formula, space group, system, theory, remark, result
tetragonal SnNiTl2Te4, I-42m, -, MACE-MPA-0 (machine-learned potential), -, highest Γ-point phonon frequency of the simulation cell 189.2 cm^-1
Hf4Pt7Ge6, Im-3m, at 2.5 GPa, HSE06, -, calculated energy band gap 0.00 eV
trigonal RuK2F6, P-3m1, -, rSCAN, -, mean density of states in a window of roughly ±0.2 eV centred on EF 0.585 states/eV per atom; spin polarization around the Fermi energy -100 %; maximum site-projected spin moment 1.176 μB
triclinic C6H28N6S6Si2, P-1, -, PBEsol, doubtful, electron effective mass m* 2.12 m0
RuCo2Ni, Cm, at 16 GPa, PBEsol, -, maximum first-shell Ru–neighbour separation r_max 2.497 Å; relative change in volume ΔV/V0 -5.659 %
HfTi4N5, I4/mmm, +0.75% uniaxial strain along [110], HSE06, -, calculated energy band gap 0.00 eV
rhombohedral InCu2Ca, R-3m, -, LDA, -, elastic modulus C13 25.09 GPa; elastic modulus C33 36.87 GPa; elastic modulus C44 22.47 GPa; Hill-averaged Poisson ratio 0.270; longitudinal acoustic velocity (polycrystalline average) 3.803 km s⁻¹; S-wave velocity of the polycrystalline material 2.136 km s⁻¹
tetragonal In2TeS, P4/mmm, -, MACE-MPA-0 (machine-learned potential), -, V/N 27.6 Å³/atom
chalcopyrite AgAlSe2, I-42d, -1.6% uniaxial strain along [110], HSE06, -, average lateral strain 0.570 %
trigonal Sn3TaS8, P-3m1, -1.5% isotropic strain within the (0001) plane, r²SCAN+D3(BJ), -, calculated energy band gap 0.00 eV
rhombohedral In7PBi4Sb2, R3m, -, SevenNet-l3i5 (machine-learned potential), -, lowest ω_opt(Γ) (< 0 if imaginary) 14.58 cm^-1
Ga3PAs2, I-4m2, -, LDA, -, E_form -0.35 eV atom⁻¹